amorphous InGaZnO4 quenched at 270 K/ps, O atom (neighbours Ga at 1.92 Å (which has 5 O), Zn at 1.98 Å (5 O), In at 2.08 Å (6 O)), melt-quench model no. 8, without defects, 1 eV smearing, energy calibration from the experimental ZnO peak position
functional: LAK with a full core hole on r2SCAN geometries
remark: not checked against measurements; a learned potential made the glass
O K-edge XAS peak cross-section (1st of 4 peaks): 0.82 Mb
O K-edge XANES peak height (absolute cross section, 2nd of 4 peaks): 0.83 Mb
O K-edge NEXAFS cross section at the 3rd of 4 maxima: 0.77 Mb
cross section at the 4th of 4 maxima in the O K-edge XANES: 0.60 Mb

amorphous InGaZnO_x (In/Ga/Zn molar ratio 3/2/1), O atom (neighbours In at 2.23 Å (which has 5 O), In at 2.24 Å (6 O), In at 2.28 Å (6 O), In at 2.33 Å (5 O)), melt-quench model no. 1, without defects, 1 eV smearing, energy calibration from the experimental ZnO peak position
functional: LAK with a full core hole on r2SCAN geometries
remark: not checked against measurements; a learned potential made the glass
O K-edge XAS peak cross-section (1st of 3 peaks): 0.94 Mb
O K-edge XANES peak height (absolute cross section, 2nd of 3 peaks): 0.94 Mb
O K-edge NEXAFS cross section at the 3rd of 3 maxima: 0.35 Mb

non-crystalline Ga-Zn oxide of metal composition Ga:Zn = 1:5, O atom (neighbours Ga at 1.84 Å (which has 4 O), Zn at 1.99 Å (5 O), Zn at 1.99 Å (4 O), Zn at 2.11 Å (5 O)), melt-quench model no. 3, without defects, 1 eV smearing, energy calibration from the experimental ZnO peak position
functional: r2SCAN with half a core hole
remark: not checked against measurements; a learned potential made the glass
O K-edge XAS peak cross-section (1st of 3 peaks): 1.01 Mb
O K-edge XANES peak height (absolute cross section, 2nd of 3 peaks): 1.20 Mb
O K-edge NEXAFS cross section at the 3rd of 3 maxima: 0.82 Mb